Calculated properties

aluminum antimonide (I-4m2) by DFT (r2SCAN) (remark: doubtful: it includes the strain energy of another functional's geometry) -> formation energy 0.11 eV per atom [expt.: AlSb (F-43m): formation enthalpy = -0.261 eV/atom (298 K)]
La2MnGa6 (Fm-3m) by DFT-PBEsol -> formation energy -0.58 eV per atom
MgCdZn2O4 (Pm) by SevenNet-0+D3(BJ) (machine-learned potential) -> formation energy -1.66 eV per atom
TiSiC2 (P3m1) by DFT (r2SCAN) -> formation energy -0.29 eV per atom
chalcopyrite MgSiP2 (I-42d) by DFT-PBE -> formation energy -0.44 eV per atom
Hf6C5 (C2/m) by DFT-PBE -> formation energy -0.98 eV per atom
W3MoGe3Si5 (Cm) by PET-MAD-S 1.6 (machine-learned potential) -> formation energy -0.16 eV per atom
Ir5CoAl6 (Cmmm) by DFT (LDA) (remark: doubtful: it includes the strain energy of another functional's geometry) -> formation energy -0.89 eV per atom